| formula | space group | case | method | result |
|---|---|---|---|---|
| tetragonal NiCu₂Al | I4/mmm | - | MACE-MPA-0 (machine-learned potential) | formation energy per atom -0.28 eV per atom |
| triclinic Ag₂InAlS₂Se₂ | P1 | - | HISS | V/N 24.4 Å^3/atom |
| Sn2C | I-4m2 | - | GGA-PBEsol | formation energy per atom 0.70 eV per atom |
| orthorhombic ScAgAl | Amm2 | - | OFR2 | calculated band gap 0.00 eV |
| rhombohedral InCu₂Sn₄ | R3̄m | -2% biaxial strain in the (11-20) plane | r²SCAN | V/N 22.6 Å^3/atom |
| In2Ga2AsP3 | Pmm2 | - | PBEsol0 | V/N 22.9 Å^3/atom |
| SrRhSb | P63/mmc | - | PET-OMAD-S (machine-learned potential) | V/N 25.9 Å^3/atom |
| orthorhombic Ta₃Mn₃Ir₃Al₂Tl | Imm2 | -0.75% biaxial strain in the (001) plane | GGA-PBEsol | strain energy per atom 1.919 meV/atom; average of the two in-plane principal stresses (tension taken as positive) -2.841 GPa |